First-principles data

Ta5Cu4Ge4 (I4/m), (101) surface, 10.3 Å film; r2SCAN+SOC (remark: doubtful: it includes the strain energy of another functional's geometry); surface energy: 2.30 J/m²
BNbO4 (F-43m); r2SCAN (remark: doubtful); hole mass (harmonic mean over directions): 2.088 m_e
Bi6LaY5 (C2/m), Ge-on-Bi substitution (site 2 of 2), 1 in 18; r2SCAN+D3(BJ)-ATM; density of states within about 0.4 eV of the Fermi level: 0.161 states/eV per atom
HfScSn, (100)-oriented film, about 8 Å thick ({110} on the underlying tetragonal axes), with Lu for the outermost Sc; PBEsol; mean distance to the nearest neighbour: 2.972 Å; height between the outermost atoms: 6.489 Å; distance from a replaced site to the nearest atom of the rest of the film: 3.012 Å
Cu6La2Sr, (10-10)-oriented film, about 13 Å thick ({11-20} on the underlying hexagonal axes), with Ag for the outermost Cu; PBEsol; density of states within about 0.2 eV of the Fermi level: 0.738 states/eV per atom
AuPdSi2Sr (I-4m2); GAM; calculated band gap: 0.00 eV
Ga2Mg6N(111) surface (Fm-3m), 14.9 Å film; r2SCAN+D3(BJ)+SOC; calculated band gap: 0.00 eV
Ba8CuGa2 (C2/m); optB88-vdW; density of states within about 0.4 eV of the Fermi level: 1.025 states/eV per atom
IrMg6Pd2(0001) surface (P-3m1), 8.5 Å film; r2SCAN (remark: doubtful); density of states within about 0.2 eV of the Fermi level: 0.393 states/eV per atom
La3Pt4Ge2 (C2/m), neutral Ge interstitial, 27-atom cell; PBEsol; density of states within about 0.4 eV of the Fermi level: 0.562 states/eV per atom
AlGa2In2N5(100) surface (C2), 14.8 Å film; r2SCAN; surface energy: 2.99 J/m²
MoO4Zr(110) surface (I4_1/amd), 5.3 Å film; HSE06; surface energy: 1.74 J/m²
Ba3C3N3Rh(0001) surface (P6_3/m), 8.6 Å film; PBEsol; surface energy: 0.55 J/m²
Nb3TiC2Ge2 (P3m1), (11-20) surface, 4.7 Å film; r2SCAN; surface energy: 2.27 J/m²
Al7As5P2 (Imm2), neutral P antisite on the As site (site 1 of 3), 28-atom cell, from the pure elements; PET-OMat-S+D3(BJ) (machine-learned potential); formation energy: -0.34 eV
Ni2SbSn(010) surface (Pbcm), 10.2 Å film; LDA; density of states within about 0.2 eV of the Fermi level: 0.609 states/eV per atom